First-principles data

am-InGaZnO4, 15 O atoms (those within 4 Å of the defect) at an O vacancy holding one H (charge -1; as H on metal; the missing O was bonded to 3 In and 1 Zn; nearest metals Zn at 1.6 Å, In at 1.9 Å, In at 2.4 Å, In at 2.4 Å and Ga at 3.5 Å) by DFT (r2SCAN) (remark: not checked against measurements; a learned potential made the glass; metals trap two of the electrons, and in HSE06 such forms are almost never as stable as charge +1; without the cell's charged background, about 0.2 eV higher per unit of positive charge) => mean initial-state O 1s binding-energy shift (relative to the same atoms without the defect) -0.12 eV